| compound | symmetry | functional | a-axis lattice constant [Å] | cell parameter along the c axis [Å] | lab value |
|---|---|---|---|---|---|
| Bi4GeTe7 | P-3m1 | LDA | 4.311 | 23.368 | a = 4.352 Å (hexagonal) |
| chalcopyrite-type ZnGeP2 | - | OFR2 | 5.426 | 10.695 | a = 5.46, c = 10.71 Å (chalcopyrite, 298 K) |